Computed values

Calculations on an O atom (bonded to 2 Ga and 1 Zn; 2.88 Å from the defect) at an O vacancy (charge +2; the missing O was bonded to 1 In and 2 Ga; nearest metals Ga at 1.8 Å, In at 2.4 Å, Ga at 2.7 Å, Ga at 3.2 Å and In at 3.6 Å) in a-InGaZnO (In:Ga:Zn = 1:1:2) with LAK on r2SCAN geometries (remark: such values missed their lab check; a learned potential made the glass) yield a quadrupole coupling C_Q of ¹⁷O of 3.73 MHz.

Calculations on an O atom (bonded to 1 In and 2 Ga; 2.75 Å from the defect) at interstitial H (charge -1; as a hydroxyl; nearest metals Ga at 2.3 Å, Zn at 2.4 Å, Zn at 2.5 Å, Zn at 2.6 Å and In at 2.6 Å) in amorphous InGaZnO4 (cooled at 3 K/ps) with HSE06 on r2SCAN geometries (remark: such values missed their lab check; a learned potential made the glass; it may ionize in a larger cell; metals trap two of the electrons, and in HSE06 such forms are almost never as stable as charge +1) yield a quadrupole coupling C_Q of ¹⁷O of 5.42 MHz.